| Crystal | Space group | Case | observed | Theory | Remark | Result |
|---|---|---|---|---|---|---|
| T′-La2PdO4 | I4/mmm | - | - | PBEsol | doubtful | electronic density of states near the Fermi level (within about 0.2 eV) 0.342 states/eV per atom |
| Al3SbAs2 | I-4m2 | - | - | GW (G0W0@PBE) | - | calculated bandgap 1.77 eV |
| Sc$_6$InN$_7$ | Immm | -3% uniaxial strain along [010] | - | PBE | - | a-axis lattice constant 3.244 Å; b lattice parameter 4.410 Å; lattice parameter c 22.67 Å; density 4.942 g cm⁻³; average nearest-neighbor distance ⟨d$_{NN}$⟩ 2.206 Å; shortest bond length from In to its first coordination sphere 2.205 Å |
| Al4Sb3Bi | Cm | - | - | PBEsol | - | orientationally averaged effective hole mass (harmonic average) 0.154 m_e |
| IrPtNi$_2$Si$_4$ | Pm | +0.5% uniaxial strain along [001] | - | r2SCAN | - | electronic density of states near the Fermi level (within about 0.2 eV) 0.259 states/eV per atom; strain-induced change in total energy 0.239 meV per atom; uniaxial tensile stress (negative in compression) 1.041 GPa |
| Hg$_2$BiCl | R3m | at 1 GPa | - | LAK | - | electronic density of states near the Fermi level (within about 0.2 eV) 0.189 states/eV per atom |
| TaNb$_3$N$_4$ | Pmm2 | - | - | PBE | - | density 9.783 g cm⁻³; average nearest-neighbor distance ⟨d$_{NN}$⟩ 2.225 Å; a-axis lattice constant 2.911 Å; b lattice parameter 2.912 Å; lattice parameter c 10.32 Å; average nearest-neighbor distance at the 6-coordinate N site 2.239 Å |
| VW$_3$Si$_4$ | Pmm2 | - | - | BLYP | - | calculated bandgap 0.00 eV |
| zinc-blende GaN | - | +2.25% uniaxial strain along [111] | unstrained GaN (zinc blende, F-43m): electronic permittivity 5.35 (single crystal, 300 K); unstrained GaN (zincblende, F-43m): refractive index 2.5 (at 413 nm) | PBE | - | frequency of the lowest Γ-point optical mode (negative values denote imaginary frequencies) 487.1 1/cm; mean clamped-ion dielectric constant 6.289; directionally averaged long-wavelength refractive index 2.508 |
| GeF$_2$ | Pnma | - | - | HSE06 | - | calculated bandgap 5.33 eV |
| TiReSe4 | P-6m2 | - | - | r2SCAN+rVV10 | - | net magnetization 0.14 μB per atom |
| GaAlPSb | Pmm2 | - | - | LDA | - | enthalpy of formation -0.25 eV atom⁻¹ |
| HgCdSeTe | R3m | on the lattice of HgZnSeTe | - | PBEsol | - | average nearest-neighbor distance ⟨d$_{NN}$⟩ 2.607 Å; average nearest-neighbor distance at the 4-coordinate Cd site 2.619 Å |
| Ni4SiGe3 | Pm | +3% biaxial strain in the (010) plane, other dimensions held | - | PBE | - | electronic density of states near the Fermi level (within about 0.2 eV) 0.363 states/eV per atom; average in-plane stress (σ$_{xx}$ + σ$_{yy}$)/2 (tensile > 0) 7.711 GPa |
| TiNbCN | P4/mmm | - | - | PBE | - | electronic density of states near the Fermi level (within about 0.2 eV) 0.391 states/eV per atom; mean carrier speed at the Fermi energy 7.053 10⁵ m/s; isotropically averaged Drude plasma energy 7.064 eV; basal-plane Drude plasma energy ħω_p 6.877 eV; intraband plasma frequency ω$_p$ (E ∥ c) 7.424 eV; direction-averaged ρλ 7.055 10⁻¹⁶ Ω m² |
| MgPbSn | Fmmm | - | - | r2SCAN | - | electronic density of states near the Fermi level (within about 0.2 eV) 0.462 states/eV per atom |
| TaVO$_5$ | Pm | - | - | WC | doubtful: it includes the strain energy of another functional's geometry | enthalpy of formation -2.48 eV atom⁻¹ |
| Zr3Si3N8 | P-6 | -0.8% biaxial strain in the (0001) plane | - | vdW-DF-cx | - | calculated smallest valence-to-conduction band gap at the same k-point 2.073 eV |
| W$_4$MoCAs$_4$ | P3m1 | - | - | RPBE | - | calculated bandgap 0.00 eV |
| SnSiGe$_2$ | P3m1 | +1.5% biaxial strain in the (0001) plane | - | RPBE | - | calculated bandgap 0.00 eV |
| Ba$_3$Ti$_2$SnO$_9$ | Pmm2 | - | - | PBEsol | - | a-axis lattice constant 4.021 Å; b lattice parameter 12.01 Å; lattice parameter c 4.086 Å; density 6.483 g cm⁻³; average nearest-neighbor distance ⟨d$_{NN}$⟩ 2.113 Å; shortest bond length from Sn to its first coordination sphere 2.011 Å |
| Mg$_3$O$_2$S | P$\bar{3}$m1 | - | - | revPBE | - | atomic volume 12.5 Å³/atom |
| Ti$_3$Mo$_3$C$_4$Si$_2$ | P3m1 | +0.8% biaxial strain in the (0001) plane | - | PBEsol | - | electronic density of states near the Fermi level (within about 0.4 eV) 0.494 states/eV per atom; strain-induced change in total energy 1.272 meV per atom; average in-plane stress (σ$_{xx}$ + σ$_{yy}$)/2 (tensile > 0) 2.650 GPa |
| PbSbAsO6 | P-31c | +2.4% biaxial strain in the (0001) plane | - | PBEsol | - | atomic volume 14.0 Å³/atom |